DFT results

| compound | symmetry | case | theory | remark | hole effective mass mh* harmonically averaged over directions [mₑ] |
|---|---|---|---|---|---|
| NbTaK2O6 | R3m, #160 | (0001)-plane biaxial strain: -1.5% | DFT-LDA | doubtful | 1.402 |